DFT results

| Compound | Symmetry | Method | Result |
|---|---|---|---|
| Cu₂MnZrSe₄ | No. 42 | hybrid DFT (HSE06) | directionally averaged hole effective mass (harmonic mean) 1.330 mₑ; maximum local spin moment 4.533 μ_B |
| AuH₄WNS₄ | No. 82 | DD-PBE0+SOC | calculated bandgap 2.40 eV |
| ZrTiNi₂Ge₄ | No. 99 | HISS | volume per atom 15.0 Å3/atom |
| TiPtCuAl | No. 216 | DFT (r2SCAN) | density of electronic states g(E) within roughly 0.2 eV on either side of the Fermi level 0.357 states/eV per atom; mean Fermi speed 2.719 10⁵ m/s; isotropic shear modulus μ (Hill approximation) 47.83 GPa; aggregate Young's modulus Y (VRH) 131.8 GPa; C11 200.5 GPa; C12 169.9 GPa |